## hydroxylated m-ZrO₂(1̄11) slab with 4.5 bridge-bonded OH per nm² of surface, Zr atom (bonded to 3 N and 2 C, and to 2 O of the surface) of intact adsorbed ZrCp(NMe2)3, at a coverage of 0.75/nm²
r2SCAN on r2SCAN+rVV10 geometries results
remark: partly dissociated, with a bond stretched by over 18%; a bond of the surface opens
Bader charge of Zr (ground state): 2.45 e
Bader charge of Zr (with the core hole, counting its charge): 2.32 e
adsorbate's gain of Bader electrons with the core hole (which overstates the charge transfer): 0.28